Simulation summary

We ran RS-DDH on substitutional Zr on the Ti site in beta-barium orthotitanate (sublattice concentration 1/4) and found that its theoretical maximum bandgap in the neighbourhood of the Fermi energy is 6.388 eV and its theoretical gap between the highest occupied and lowest unoccupied levels is 6.388 eV.

We ran hybrid DFT (HSE06) on Zn substituting for Al in GaAl2P2Sb (space group I-4m2) (1 in 10) (remark: doubtful) and found that its theoretical maximum bandgap in the neighbourhood of the Fermi energy is 0.972 eV, its net spin magnetic moment per cell is 0.250 μB and its largest on-site spin moment is 0.042 μB.

When Te substituting for S in a sheet of HfS2 (1 in 24) is calculated with DFT (r2SCAN), the theoretical maximum bandgap in the neighbourhood of the Fermi energy is 1.453 eV and the theoretical gap between the highest occupied and lowest unoccupied levels is 1.453 eV.

We ran hybrid DFT (HSE06) on ordered PbZr0.5Ti0.5O3 (space group R3m) and found that its theoretical maximum bandgap in the neighbourhood of the Fermi energy is 3.883 eV and its theoretical gap between the highest occupied and lowest unoccupied levels is 3.883 eV.

We ran hybrid DFT (HSE06) on ordered W0.8Mo0.2S1.4Se0.6 (space group Cm) and found that its theoretical maximum bandgap in the neighbourhood of the Fermi energy is 1.600 eV and its theoretical gap between the highest occupied and lowest unoccupied levels is 1.600 eV.

When ordered BeHg0.5Zn0.5S2 (space group Cm) is calculated with hybrid DFT (HSE06), the theoretical maximum bandgap in the neighbourhood of the Fermi energy is 2.801 eV and the theoretical gap between the highest occupied and lowest unoccupied levels is 2.801 eV.

We ran hybrid DFT (HSE06) on substitutional Bi on the Ti site in ilmenite nickel titanate (space group R-3) (doped with 7.14% bismuth) (remark: not the ground state) and found that its theoretical maximum bandgap in the neighbourhood of the Fermi energy is 1.759 eV, its theoretical gap between the highest occupied and lowest unoccupied levels is 1.185 eV, its net spin magnetic moment per cell is 27 μB and its largest on-site spin moment is 1.732 μB.

We ran DSH on a neutral O vacancy (site 1 of 9) in MgC5P2H16O9Cl2 (space group P-1) (70-atom cell) and found that its theoretical maximum bandgap in the neighbourhood of the Fermi energy is 8.853 eV and its theoretical gap between the highest occupied and lowest unoccupied levels is 8.853 eV.

When a neutral O interstitial in InAl5P2As4 (space group Pm) (24-atom cell) is calculated with r²SCAN0, the theoretical maximum bandgap in the neighbourhood of the Fermi energy is 2.830 eV and the theoretical gap between the highest occupied and lowest unoccupied levels is 2.830 eV.

When silicon carbide (SiC) (space group P3m1) is calculated with r²SCAN+rVV10, the theoretical maximum bandgap in the neighbourhood of the Fermi energy is 2.078 eV and the theoretical gap between the highest occupied and lowest unoccupied levels is 2.078 eV. Measurements on SiC (phase not stated) find a band gap of 3.26 eV.

When As substituting for Sb (11-fold site) in Ti2Ru3Sb2 (space group R3m) (1 in 14) is calculated with B3LYP, the theoretical maximum bandgap in the neighbourhood of the Fermi energy is 1.478 eV and the theoretical gap between the highest occupied and lowest unoccupied levels is 1.478 eV.

We ran hybrid DFT (HSE06) on a neutral Se vacancy defect (site 5 of 6) in ZnCd5Se6 (space group P1) (periodic cell with 24 atoms) and found that its theoretical maximum bandgap in the neighbourhood of the Fermi energy is 1.834 eV and its theoretical gap between the highest occupied and lowest unoccupied levels is 1.834 eV.

We ran r²SCAN0 on a neutral Se vacancy defect in FeRbSe2 (space group C2/c) (periodic cell with 32 atoms) and found that its theoretical maximum bandgap in the neighbourhood of the Fermi energy is 3.121 eV, its theoretical gap between the highest occupied and lowest unoccupied levels is 3.121 eV, its net spin magnetic moment per cell is 0.000 μB and its largest on-site spin moment is 3.842 μB.

We ran hybrid DFT (HSE06) on a neutral Se vacancy defect in Tl5Se2I (space group I4/mcm) (periodic cell with 32 atoms) and found that its theoretical maximum bandgap in the neighbourhood of the Fermi energy is 0.756 eV and its theoretical gap between the highest occupied and lowest unoccupied levels is 0.212 eV.

When substitutional Te on the Se site in germanium diselenide (GeSe2) (space group I-42d) (sublattice concentration 1/32) is calculated with DFT-PBEsol, the theoretical maximum bandgap in the neighbourhood of the Fermi energy is 1.207 eV and the theoretical gap between the highest occupied and lowest unoccupied levels is 1.207 eV. Measurements on undoped GeSe2 (amorphous) find an optical gap of 2.2 eV (optical absorption).

When a neutral Zn vacancy defect (site 2 of 3) in Zn5Mg2Te7 (space group Imm2) (periodic cell with 28 atoms) is calculated with r²SCAN+rVV10 (remark: doubtful: the moment doesn't fit the electron count, so bands are partly filled on this k-mesh), the theoretical maximum bandgap in the neighbourhood of the Fermi energy is 1.603 eV and the theoretical gap between the highest occupied and lowest unoccupied levels is 0.000 eV.

When Cu substituting for Zn (site 5 of 5) in MgZn7SSe7 (space group Cm) (7.14% Cu) is calculated with hybrid DFT (HSE06), the theoretical maximum bandgap in the neighbourhood of the Fermi energy is 1.571 eV, the theoretical gap between the highest occupied and lowest unoccupied levels is 0.766 eV, the net spin magnetic moment per cell is 1 μB and the largest on-site spin moment is 0.448 μB.

When Ge substituting for Mg in Mg2SiO4 (space group Fd-3m) (1 in 8) is calculated with RS-DDH, the theoretical maximum bandgap in the neighbourhood of the Fermi energy is 4.359 eV and the theoretical gap between the highest occupied and lowest unoccupied levels is 4.359 eV. Experimentally, undoped Mg2SiO4 (forsterite, Pnma) has a band gap of 8.4 eV (single crystal).

We ran PBE0 on ordered In0.5Al0.5BN2 (space group Pm) and found that its theoretical maximum bandgap in the neighbourhood of the Fermi energy is 4.206 eV and its theoretical gap between the highest occupied and lowest unoccupied levels is 4.206 eV.

We ran DFT (r2SCAN) on ordered TiPtGe0.75Si0.25 (space group R3m) and found that its theoretical maximum bandgap in the neighbourhood of the Fermi energy is 1.087 eV and its theoretical gap between the highest occupied and lowest unoccupied levels is 1.087 eV.

When Bi2Ag2O2SSe (space group P4mm) is calculated with r²SCANh, the theoretical maximum bandgap in the neighbourhood of the Fermi energy is 1.310 eV and the theoretical gap between the highest occupied and lowest unoccupied levels is 1.310 eV.

We ran DD-r²SCANH on Ti3SiO8 (space group Pm) and found that its theoretical maximum bandgap in the neighbourhood of the Fermi energy is 5.607 eV and its theoretical gap between the highest occupied and lowest unoccupied levels is 5.607 eV.

When Zn2Hg2Cd3S7 (space group Cm) is calculated with r²SCAN+SOC, the theoretical maximum bandgap in the neighbourhood of the Fermi energy is 0.640 eV and the theoretical gap between the highest occupied and lowest unoccupied levels is 0.640 eV.

We ran DD-RSH-CAM on substitutional Na on the Mg site (site 2 of 2) in ordered Mg0.75Zn0.25O (space group C2/c) (sublattice concentration 1/12) (remark: doubtful: the k-mesh, or the interpolation on it, may be too coarse) and found that its theoretical maximum bandgap in the neighbourhood of the Fermi energy is 4.992 eV, its theoretical gap between the highest occupied and lowest unoccupied levels is 0.000 eV, its net spin magnetic moment per cell is 0.500 μB and its largest on-site spin moment is 0.164 μB.

When Se substituting for P in Al6PAsSb4 (space group P1) (1 in 4) is calculated with DFT (r2SCAN), the theoretical maximum bandgap in the neighbourhood of the Fermi energy is 1.063 eV and the theoretical gap between the highest occupied and lowest unoccupied levels is 0.000 eV.

When a neutral P vacancy defect (site 1 of 2) in ordered AlP0.4Sb0.6 (space group R3m) (periodic cell with 70 atoms) is calculated with r²SCAN+D3(BJ)-ATM, the theoretical maximum bandgap in the neighbourhood of the Fermi energy is 0.612 eV and the theoretical gap between the highest occupied and lowest unoccupied levels is 0.000 eV.

We ran HISS on stannite Cu2CdSnSe4 (space group I-42m) (remark: doubtful) and found that its theoretical maximum bandgap in the neighbourhood of the Fermi energy is 1.217 eV. When it is measured, the band gap is 0.94 eV (stannite, direct).

We ran HSEsol on AlGa3In3Sb7 (space group Cm) and found that its theoretical maximum bandgap in the neighbourhood of the Fermi energy is 0.390 eV and its theoretical gap between the highest occupied and lowest unoccupied levels is 0.390 eV.

When a neutral Sc vacancy defect (site 2 of 3) in InSc2N3 (space group Pmmm) (periodic cell with 48 atoms) is calculated with hybrid DFT (HSE06) (remark: doubtful: the moment doesn't fit the electron count, so bands are partly filled on this k-mesh), the theoretical maximum bandgap in the neighbourhood of the Fermi energy is 1.717 eV, the theoretical gap between the highest occupied and lowest unoccupied levels is 0.000 eV, the net spin magnetic moment per cell is 2 μB and the largest on-site spin moment is 0.426 μB.

When substitutional Ge on the Al site in aluminum vanadate (AlVO4) (space group P2/c) (sublattice concentration 1/4) is calculated with DFT-PBEsol (remark: doubtful), the theoretical maximum bandgap in the neighbourhood of the Fermi energy is 1.412 eV.

When the neutral H interstitial in Zn5Cd2S7 (space group R3m) (periodic cell with 42 atoms) is calculated with hybrid DFT (HSE06), the theoretical maximum bandgap in the neighbourhood of the Fermi energy is 1.948 eV and the theoretical gap between the highest occupied and lowest unoccupied levels is 0.000 eV.

When a neutral La vacancy defect (site 2 of 2) in Al2FeLa3O9 (space group P-3m1) (periodic cell with 45 atoms) is calculated with hybrid DFT (HSE06) (remark: doubtful), the theoretical maximum bandgap in the neighbourhood of the Fermi energy is 2.395 eV.